Computed values

bare RuAl(110), surface Ru atom (bonded to 6 Al and 4 Ru, and to 3 C of the adsorbate; 0.4 Å above the adsorbate-free surface's top heavy atom) beside intact adsorbed (2,4-dimethylpentadienyl)(ethylcyclopentadienyl)ruthenium, coverage 1.00 per nm² by RPBE ΔSCF on r²SCAN+rVV10 geometries (remark: its lab check passed, but had no case like this; partly dissociated, with a bond stretched by over 18%) => Ru 3d5/2 CLS relative to the substrate component 0.72 eV